compound & symmetry & case & theory & remark & result & expt. \\
\hline
CaAs$_2$O$_6$(10$\bar{1}$1) & P$\bar{3}$1m, no. 162 & - & r²SCAN & - & E$_{vac}$ − E$_{VBM}$ 7.40 eV & - \\
scandium iron silicide Sc$_2$Fe$_3$Si & P6$_3$/mmc, no. 194 & - & r²SCAN & - & computed electronic band gap 0.00 eV & - \\
corundum-type Ti2O3 & R-3c & (11-20) surface & r²SCAN & - & E$_{vac}$ − E$_F$ 3.74 eV & Ti2O3 (R-3c): work function = 3.9 eV (single crystal, (10-12) face, UHV cleaved) \\
quadruple perovskite SrCu3Fe4O12 & Im-3 & - & r²SCAN & - & volume 9.7 Å³ per atom & - \\
Y-Ni-Zn compound YNi$_5$Zn$_7$ & Imm2, no. 44 & - & r²SCAN & - & formation energy per atom -0.30 eV per atom & - \\
potassium lithium vanadium oxide K$_2$LiVO$_4$ & C2/m, no. 12 & - & r²SCAN & - & net magnetization 0.00 μ_B/atom & - \\
yttrium gold oxide Y$_4$Au$_2$O & I4/mmm, no. 139 & - & r²SCAN & - & modulus of rigidity (G) 31 GPa; Young's modulus E 83 GPa & - \\
Ca$_4$PI$_5$ & C2/m, no. 12 & - & HSE06 & - & computed electronic band gap 2.97 eV & - \\
Sr$_3$Cu$_2$Sc$_2$O$_5$S$_2$ & I4/mmm, no. 139 & - & r2SCAN+rVV10 & - & B$_0$ 104 GPa & - \\
HgPt3O6 & Cmmm & - & HSE06 & - & bulk modulus calculated with the HSE06 hybrid functional 229.9 GPa; shear modulus (HSE06) 80 GPa; Young's modulus calculated with HSE06 216 GPa & - \\
vanadium iridium boride V$_2$IrB$_2$ & Pnnm, no. 58 & (2 2 1) slab & r²SCAN & - & E$_{vac}$ − E$_F$ 4.89 eV & - \\
Si$_3$As$_4$ & I$\bar{4}$2m, no. 121 & - & r²SCAN & - & net magnetization 0.00 μ_B/atom & - \\
potassium lithium aluminum hydride K$_2$LiAlH$_6$ & R$\bar{3}$m, no. 166 & - & HSE06 & - & computed electronic band gap 3.70 eV & - \\
RbCu2Br3 & Cmcm & - & r²SCAN & - & electronic part of the relative permittivity at the r²SCAN level 3.59 & - \\
Co21Sn2B6 & Fm-3m & - & r2SCAN+DMFT at 600 K with a fixed double counting, paramagnetic & - & paramagnetic DMFT band gap 0.0 eV; largest single-axis instantaneous local moment from dynamical mean-field theory 1.57 μ_B; largest dynamically screened local magnetic moment along a single axis in the paramagnetic phase (DMFT) 0.49 μ_B & - \\
sodium gadolinium chloride NaGdCl$_4$ & P$\bar{1}$, no. 2 & - & r2SCAN+rVV10 & the magnetic order is undecided & net magnetization 0.00 μ_B/atom & - \\
Rb$_2$CN$_2$ & C2/m, no. 12 & - & r²SCAN & - & formation energy per atom -0.56 eV per atom & - \\
Mo-Pd compound MoPd$_8$ & I4/mmm, no. 139 & (3 0 1) slab & r²SCAN & - & surface energy per unit area 1.69 J/m² & - \\
CoScTe & F-43m & - & HSE06 & - & computed electronic band gap 1.29 eV & - \\
Hf2CoCuSn2 & P3m1 & - & r²SCAN & - & B$_0$ 127 GPa & - \\
Sc-Zr-Cu compound Sc$_5$ZrCu$_4$ & P4/mmm, no. 123 & - & r²SCAN & - & computed electronic band gap 0.00 eV & - \\
Sb$_6$O$_{13}$(1 1 2) & Imm2, no. 44 & - & r2SCAN+rVV10 & may be polar & surface energy per unit area 1.03 J/m² & - \\
potassium iridium phosphide KIrP & Cmce, no. 64 & - & r2SCAN+rVV10 & - & theoretical density 5.89 g cm⁻³; energy relative to competing phases -17 meV per atom; atomization energy per atom 4.63 eV per atom; Fermi-level density of states 0.20 per eV per atom & - \\
potassium molybdenum oxide K$_2$Mo$_3$O$_{10}$ & C2/c, no. 15 & - & G0W0 with the Bethe-Salpeter equation (from r2SCAN) & - & computed optical band gap (G0W0-BSE) 3.64 eV; G0W0-BSE energy of the first direct exciton 3.65 eV; computed excitonic binding energy entering the optical bandgap 2.10 eV & - \\